Within r2SCAN+rVV10, InPS4 (C2/m) is found to have an effective mass of electrons in the layer plane of 0.57 m_e, an electron density-of-states effective mass of 0.64 m_e, an effective density of states at the conduction band edge at 300 K of 1.3e+19 cm^-3, an energy distance from the lowest conduction band to the next of 0.71 eV, an effective mass of holes of 1.1 m_e and an intralayer hole effective mass of 0.90 m_e.

F<sub>6</sub>RhTl (No. 12) was studied in r2SCAN+rVV10, where its effective mass of electrons in the layer plane equals 0.97 m_e, its electron density-of-states effective mass equals 1.6 m_e, its effective density of states at the conduction band edge at 300 K equals 5.3e+19 cm^-3, its energy distance from the lowest conduction band to the next equals 1.48 eV, its effective mass of holes equals 11 m_e and its intralayer hole effective mass equals 7.7 m_e.